Computed values

* tetragonal CmSi2 (I41/amd, No. 141), (112) surface plane, outermost layer Si, subsurface Cm: DFT-r2SCAN Δz of surface Si (positive away from the slab center) 0.11 Å
* monoclinic TiSnO4 (titanium tin oxide) (Cm, No. 8), substitutional Cl on the O site, lattice site 2a (0.12 0 0.78), growth environment most favourable for its incorporation: r2SCAN with HSE06 band edges (remark: further charges may be stable) formation energy at the VBM for charge state +1 -1.08 eV
* orthorhombic YCo3P2 (yttrium cobalt phosphide) (Pmmn, No. 59), (011) surface plane, outermost layer CoP, subsurface Co: DFT-r2SCAN direction-averaged surface stress (tensile positive) 1.6 N/m
* monoclinic InNb2O6 (indium niobium oxide) (C2/m, No. 12), (10-1) surface plane, outermost layer O, subsurface O and NbO: DFT-r2SCAN direction-averaged surface stress (tensile positive) 0.9 N/m
* ZrIr0.5Pd0.5Ge (Pnma, No. 62), random substitutional alloy: DFT-r2SCAN volume per atom 17 Å³/atom
* hexagonal La2O3 (P-3m1, No. 164), substitutional N on the O site: DFT-HSE06 magnetic moment (q = 0) 1 μB, magnetic moment (q = -1) 0 μB
* MnTiSe4 (C2/m): r2SCAN+rVV10 net moment μ_net of the free-standing layer 3.06 μB per formula unit, layer thickness d (between outermost atomic centres) 3.02 Å, bulk interlayer spacing 6.00 Å, d_min (interlayer, atom to atom) 3.61 Å
* Ba3Ca2Si2N6 (C2/c), (11-1) surface, ending in half a plane of Ca over N, from the bulk band edges: DFT-HSE06 ionisation energy 2.2 eV
* monoclinic Ti6In2O (titanium indium oxide) (C2/m, No. 12), (001) surface plane, outermost layer a half layer of O, subsurface Ti3In: DFT-r2SCAN surface energy per unit area 1.6 J m-2
* AgAl0.233Sc0.767O2 (R-3m), random alloy: DFT-HSE06 calculated energy gap 3.3 eV
* Ca2Hf7O16 (R-3), interstitial O, in the growth that favours it most: r2SCAN with HSE06 band edges formation energy at the VBM for charge state +2 1.19 eV, formation energy at the VBM for charge state +1 1.48 eV, formation energy at the VBM for charge state 0 2.30 eV, formation energy at the VBM for charge state -1 4.76 eV, formation energy at the VBM for charge state -2 5.66 eV
* double perovskite ScBa2SbO6, self-trapped hole (STH): DFT-r2SCAN polaron binding energy 0.27 eV, trap level above the valence band edge 1.08 eV, distortion energy E_dist 0.81 eV, activation energy for hopping 0.08 eV